Simulation summary

GaZn2CuY4 (No. 166) by optPBE-vdW -> electronic DOS in a window of about ±0.4 eV centered on the Fermi energy 0.875 states/eV per atom